Computed values

Crystal  System  Functional  Remark  Co 2p3/2 binding energy (referenced to the Fermi level, calibrated to one measured line) [eV]
adsorbate-free Co (0001) facet  surface Co atom (bonded to 9 Co, and to 2 Si of the adsorbate; 0.1 Å above the adsorbate-free surface's top heavy atom) beside reacted Si2Cl6 (split into Cl3Si2 (on Co) and 3 × Cl (on Co)), coverage 1.19 per nm²  r²SCAN ΔSCF on r²SCAN+rVV10 geometries  its lab check passed, but had no case like this; its calibration, in a metal, may not carry over; other products may be lower; about the mean of a spin-split line  778.38